When orthorhombic TaNb$_{3}$N$_{4}$ (space group Pmm2) (-0.5% equibiaxial strain in (001)) is calculated with PET-MAD-S 1.6 (machine-learned potential), the strain energy per atom is 0.882 meV/atom and the average in-plane stress (tensile positive) is -2.660 GPa.
When ZrTiS4 (space group P-3m1) (+5.4% shear strain between [0001] and [1-100]) is calculated with optB88-vdW, the strain energy per atom is 2.344 meV/atom and the τ is 0.617 GPa.
When trigonal CdZn$_{5}$S$_{5}$Se (space group P3m1) (-0.8% equibiaxial strain in (10$\bar{1}$0)) is calculated with DFT-PBE, the strain energy per atom is 1.080 meV/atom and the average in-plane stress (tensile positive) is -0.939 GPa.
We ran LAK on HfPtSi (space group F-43m) (+2% uniaxial strain along [001]) and found that its strain energy per atom is 3.376 meV/atom and its σ (uniaxial, tension positive) is 2.872 GPa.
We ran DFT-PBE on rhombohedral PbSb2Ti (space group R3m, #160) (-3.6% strain applied along the [0001] axis) and found that its strain energy per atom is 2.212 meV/atom and its σ (uniaxial, tension positive) is -0.461 GPa.
When tetragonal zirconium silicon sulfide (space group P4/nmm) ((110) biaxial strain, ε$_{∥}$ = +1.6%, ε$_{⊥}$ = 0) is calculated with PET-MAD-S 1.6 (machine-learned potential), the strain energy per atom is 7.530 meV/atom and the average in-plane stress (tensile positive) is 4.266 GPa.
When rhombohedral Y$_{3}$Pd$_{4}$ (space group R$\bar{3}$) (+3% uniaxial deformation along [0001]) is calculated with PET-MAD-S 1.6 (machine-learned potential), the strain energy per atom is 4.414 meV/atom and the σ (uniaxial, tension positive) is 2.242 GPa.
We ran PET-OMat-S (machine-learned potential) on rhombohedral Al$_{4}$HfZrC$_{5}$ (space group R3m) (+2.4% equibiaxial strain in (0001)) and found that its strain energy per atom is 18.34 meV/atom and its average in-plane stress (tensile positive) is 9.757 GPa.
When orthorhombic Nb$_{4}$AsP$_{3}$ (space group Pmm2) (-1% equibiaxial strain in (001)) is calculated with PET-OMat-S (machine-learned potential), the strain energy per atom is 3.153 meV/atom and the average in-plane stress (tensile positive) is -3.228 GPa.
We ran PET-OMat-S+D3(BJ) (machine-learned potential) on tetragonal BaSrHf2O6 (space group P4/mmm) ((001) in-plane biaxial strain of -1%) and found that its strain energy per atom is 3.469 meV/atom and its average in-plane stress (tensile positive) is -4.019 GPa.
When CoAg2Cu2 (space group R3m) (+0.5% biaxial strain in the (0001) plane) is calculated with MACE-MPA-0 (machine-learned potential), the strain energy per atom is 0.547 meV/atom and the average in-plane stress (tensile positive) is 1.196 GPa.
When cubic rubidium hexabromostannate ((110) biaxial strain, ε$_{∥}$ = +3%, ε$_{⊥}$ = 0) is calculated with PET-OMat-S+D3(BJ) (machine-learned potential), the strain energy per atom is 5.528 meV/atom and the average in-plane stress (tensile positive) is 0.781 GPa.